DFT results

Compound & Case & Method & Result \\
\hline
gaseous HfS & name: hafnium monosulfide & ωB97M-V without VV10//ωB97X-D3(BJ) & μ 4.46 D \\
gaseous In(acac) & acac: acetylacetonato & PBE0-D3(BJ) & electric dipole moment 1.73 D; highest occupied molecular orbital (HOMO) energy -6.55 eV; calculated E_LUMO − E_HOMO 5.37 eV; ZPE 293.3 kJ mol⁻¹; molar entropy under standard conditions of pressure, 298 K 407 J/(mol K); harmonic frequency of the strongest IR band 1649 cm⁻¹ \\